r2SCAN+rVV10 gives Sr2BaO in Fd-3m, #227 a theoretical density of 3.18 g cm⁻³.
r2SCAN predicts that GaAg2GeS4 in I-4, #82 (remark: elastically unstable) has a theoretical density of 4.47 g cm⁻³.
r2SCAN gives Ba (barium metal) in Cmcm, #63 a theoretical density of 3.45 g cm⁻³. In the lab, Ba (Im-3m) shows a density of 3.594 g/cm³ (at STP).
r2SCAN gives BiAgPt4 in F-43m, #216 a theoretical density of 16.7 g cm⁻³.